β-silicon nitride, Si-site vacancy next to the H interstitial, net spin 0 μB at charge -1 and 1 μB at charge -2, in a metastable form at charge -1; DD-r2SCAN (remark: a lower electronic state was found; one charge is never the lowest (negative U); such values missed their lab check); E(q = -1, R<sub>eq</sub> of q = -2) − E(q = -1, R<sub>eq</sub> of q = -1) 0.42 eV; S<sub>HR</sub> in charge state -1, from the geometry of charge state -2 5.4; effective phonon energy at charge -1, -1/-2 configuration coordinate 56 meV; E(q = -2, R<sub>eq</sub> of q = -1) − E(q = -2, R<sub>eq</sub> of q = -2) 0.52 eV; S<sub>HR</sub> in charge state -2, from the geometry of charge state -1 6.0; effective phonon energy at charge -2, -1/-2 configuration coordinate 70 meV
MoC (P-6m2), Re migration by the vacancy mechanism, on Mo's site, paired with a vacancy of Mo; optB86b-vdW on r2SCAN geometries (remark: not checked against measurements; a structure wasn't relaxed in its final electronic state; activation energies built on it missed their lab check); activation energy for migration in the [001] direction 3.35 eV; upper bound on the migration barrier for three-dimensional diffusion 4.05 eV; peak energy of the highest impurity–vacancy exchange step, measured from the most strongly bound impurity–vacancy pair 3.35 eV
non-crystalline Al<sub>2</sub>O<sub>3</sub> on (001)-oriented In<sub>2</sub>O<sub>3</sub> in the bixbyite structure, O atom (bonded to 3 Al at 1.82 to 1.97 Å; 3.2 Å from the defect's centre; 2.3 Å into the amorphous Al2O3 from the interface) at an O vacancy with added Cl (charge +1; 2.1 Å into the amorphous Al2O3 from the interface) in a stack; r2SCAN ΔSCF on HSE06 geometries (remark: atoms' shifts narrowly missed their lab check; one small model of the interface; includes a wider rearrangement of the stack); O 1s core-level shift (CLS) referenced to the same atom in the defect-free cell 0.52 eV
initially bare (110)-oriented rutile GeO<sub>2</sub> after replacement of 0.9 × 10¹⁴ O atoms/cm² with 2 Br per atom removed, 1.07 nm² cell; RPBE//r2SCAN+rVV10 (remark: sensitive to the slab's thickness); change in vacuum level on surface modification, aligned to the potential in the slab interior -0.05 eV
platinum dialuminide (Fm-3m), Co substituting for Pt; r2SCAN (remark: not checked against measurements); solution energy of Co relative to bulk Co and bulk Pt 2.37 eV
Ge<sub>4</sub>SSe<sub>3</sub> (P-1), Rh substituting for Ge, an ordered alloy, on the 2i site with 1 S + 2 Se neighbours at a mean 2.53 Å; r2SCAN+rVV10 with HSE06 band edges; most positive thermodynamically stable charge state 1 e
non-crystalline Ga<sub>2</sub>O<sub>3</sub>, O atom (neighbours Ga at 1.75 Å (which has 3 O), Ga at 1.81 Å (4 O); 2.66 Å from the defect) at an O vacancy (charge +2; the missing O was bonded to 3 Ga; nearest metals Ga at 2.4 Å, Ga at 2.5 Å, Ga at 2.7 Å, Ga at 3.1 Å and Ga at 3.7 Å); LAK ΔSCF on r2SCAN geometries (remark: not checked against measurements; a learned potential made the glass; includes a lasting rearrangement of the glass; without the cell's charged background, about 0.2 eV higher per unit of positive charge); O 1s BE shift vs. mean O BE of the defect-free film -0.60 eV
wurtzite aluminum nitride, Sc substituting for Al next to a N-site vacancy, charge -2, spin 1/2, about C1 symmetry, nucleus: Al with 3 N at 1.95 to 1.97 Å, 2.81 Å from the atom with the most spin; HSE06; ²⁷Al nuclear quadrupole coupling constant (NQCC) -8.37 MHz; asymmetry of the EFG tensor 0.31; integrated spin magnetization in the atom's Voronoi volume 0.125 electrons; PAW-sphere s spin population of the atom 0.018 electrons; site-projected net spin of p character (PAW sphere) 0.022 electrons; d-projected spin magnetization within the atom's PAW sphere 0.005 electrons